First-principles data

Crystal; Symmetry; Case; Functional; Remark; Electron affinity [eV]; experiment
InGa3P4(010); Cm; 3.9-Å-thick slab; PBE+D3(BJ); -; 3.68; -
4H-SnS2; P63mc; sheet, 3 layers; DFT (LDA); -; 5.66; SnS2 (P-3m1): electron affinity = 4.16 eV (single crystal, 300 K, slight surface contamination, possible band bending, XPS and IPES)
scheelite-type ZrSiO4(001); -; 13.1-Å-thick slab; DFT-PBEsol; -; 3.32; -
Li3Al2GaO6(10-10); P31m; 13.9-Å-thick slab; HSE06@PBE; -; 3.72; -
Ag3PS4; Pmn21; (100) surface, 7.5 Å film; DFT-PBEsol; -; 3.62; -
ScH2Cl(11-20); P6/mmm; 3.6-Å-thick slab; DFT (LDA); -; 4.42; -
InGa4As4Sb(11-20); R3m; 6.2-Å-thick slab; DFT-r2SCAN; -; 4.68; -
LaOI; P4/nmm; freestanding sheet, 1-layer slab; DFT (LDA); -; 3.05; -
ST12 Ge(001); -; 7.2 Å thick hydrogen-passivated film; DFT-r2SCAN; -; 3.65; -
In4Te2SeS; Pm; sheet, 1 layer; DFT (LDA); -; 4.56; -
Ga2AlP2As(010); Imm2; 7.8-Å-thick slab; DFT-PBEsol; -; 4.28; -
In4AlGa3Se4Te4; -; freestanding sheet; PBE0@PBE; doubtful; 3.99; -